Q: What does optB88-vdW give for Ba8Pd3Pt2 [C2/m, monoclinic]?
A: The density of states within about 0.4 eV of the Fermi energy is 0.513 states/eV per atom.

Task: estimate the r2SCAN+D3(BJ) result for H4MnSOCl2 [C2].
Answer: ΔE_f -1.0 eV/atom

Task: estimate the LDA result for FeIn2S4 (101) [I-42m, tetragonal] (9.9 Å slab) (remark: doubtful: it includes the strain energy of another functional's geometry).
Answer: surface energy σ 0.7 J m⁻²

Task: estimate the rVV10 result for ordered GaTe0.5S0.5 [P63mc, hexagonal].
Answer: bulk modulus B 30 GPa

Q: What does PBEsol give for SnV7 (100) [I4/mmm, tetragonal] (4.3 Å slab)?
A: The electron work function is 4.4 eV.

Q: What does r2SCAN give for Ga on the In site in HfInRhRu [F-43m, cubic] (1-in-8 replacement)?
A: The substitution energy E_sub is -0.4 eV.

Task: estimate the HSE06 result for neutral Ni on the Zr site in InNiSe3Zr [Cmcm, orthorhombic] (periodic cell with 36 atoms).
Answer: density of states within about 0.4 eV of the Fermi energy 0.402 states/eV per atom

Q: What does HSEsol give for Mo3Ti [Cmmm, orthorhombic]?
A: The density of states within about 0.2 eV of the Fermi energy is 0.653 states/eV per atom and the average band velocity magnitude at E_F is 5.587 10⁵ m/s.

Task: estimate the r2SCAN result for As on the Sn site in IrLaSn [P31m, trigonal] (1-in-9 replacement).
Answer: density of states within about 0.4 eV of the Fermi energy 0.510 states/eV per atom

Q: What does PBEsol give for AsBaHMg (101) [P4/nmm, tetragonal] (11.9 Å slab)?
A: The ionisation energy is 4.7 eV.

Q: What does OFR2 give for Pd on the Al site in 211 MAX phase AlCV2 (1-in-8 replacement)?
A: The density of states within about 0.4 eV of the Fermi energy is 0.603 states/eV per atom.

Q: What does PBEsol give for a neutral vanadium vacancy defect (site 1 of 2) in SnV3 [P4/mmm, tetragonal] (periodic cell with 32 atoms)?
A: The density of states within about 0.4 eV of the Fermi energy is 1.002 states/eV per atom.

Task: estimate the PBEsol+DMFT result for Cr3W [P4/mmm, tetragonal].
Answer: maximum PM-phase persistent d-shell moment 0.244 Bohr magnetons and largest instantaneous d-electron local moment 2.082 Bohr magnetons

Q: What does r2SCAN+D3(BJ)+SOC give for ordered Sn0.25Ge0.75 (110) [I-42d, tetragonal] (H-passivated thin film, t = 10.4 Å)?
A: The theoretical band-gap energy is 0.8 eV.

Q: What does HSEsol give for fluorite CaF2 (311) (4.9 Å slab) (remark: doubtful: it includes the strain energy of another functional's geometry)?
A: The surface energy σ is 1.1 J m⁻².
In experiments on CaF2 (fluorite, Fm-3m), the surface energy is 0.45 J/m² (controlled cleavage).

Q: What does r2SCAN give for S3SeSnW [Imm2, orthorhombic]?
A: The average volume per atom is 23 Å³ per atom.

Task: estimate the HSE06 result for a neutral Rh vacancy defect in AuCuRhZn [F-43m, cubic] (pure-element reservoirs, 32-atom supercell) (remark: doubtful: it includes the strain energy of another functional's geometry).
Answer: defect formation energy 1.0 eV

Q: What does r2SCAN give for Sn on the Al site in Al2Si2Sr3 [C2/m, monoclinic] (1-in-10 replacement)?
A: The substitution energy E_sub is -0.2 eV.

Q: What does PBEsol+U give for CmCl3 (10-10) [P63/m, hexagonal] (19.1 Å slab)?
A: The total magnetic moment per atom is 1.8 μB/atom.

Task: estimate the PBEsol result for a neutral Sc vacancy defect (site 2 of 2) in N5Sc4Ti [I4/mmm, tetragonal] (periodic cell with 50 atoms).
Answer: density of states within about 0.4 eV of the Fermi energy 0.097 states/eV per atom

Task: estimate the PBEsol result for the (11-20) surface of BaTlSb [P63mc] (9.7 Å film).
Answer: surface energy σ 0.5 J m⁻²

Q: What does HSE06 give for CrIr3 (111) [Pm-3m, cubic] (4.4 Å slab)?
A: The theoretical band-gap energy is 0.0 eV.

Q: What does r2SCAN give for a neutral Sc vacancy defect (site 2 of 4) in ordered Sc0.625Al0.375N [P-4, tetragonal] (periodic cell with 32 atoms)?
A: The total magnetization of the cell is 1 Bohr magnetons and the max. atomic spin moment m_s is 0.184 Bohr magnetons.

Task: estimate the r2SCAN+SOC result for ordered Cs0.2K0.8H (110) [C2/m, monoclinic] (11.5 Å slab).
Answer: surface energy σ 0.3 J m⁻²